Ca5MgIn4 (P4/mmm), (001) surface, ending in Mg over Ca; DFT (r2SCAN); work function: 3.4 eV
(021) Ti3AlC surface (Cmcm, #63), terminated by a half layer of Ti, with C beneath; DFT (r2SCAN); work function: 3.4 eV
(0001) Y2Rh3Pt surface (R-3m, #166), Pt-terminated, with Y beneath; DFT (r2SCAN); work function: 3.6 eV
(0001) D019 WIr3 surface, WIr3-terminated, with WIr3 beneath; DFT (r2SCAN); work function: 5.4 eV
(10-1) Zr2NiP surface (P21/m, #11), NiP-terminated, with 2 Zr beneath; DFT (r2SCAN); work function: 4.1 eV
(100) PtCu2Zn surface (P4/mmm, #123), CuZn-terminated, with PtCu beneath; DFT (r2SCAN); work function: 4.2 eV
(010) ScPtZn surface (Cmcm, #63), terminated by a half layer of Zn, with Pt beneath; DFT (r2SCAN); work function: 4.2 eV
(021) Nb7B6C3 surface (Cmmm, #65), Nb-terminated, with C beneath; DFT (r2SCAN); work function: 3.8 eV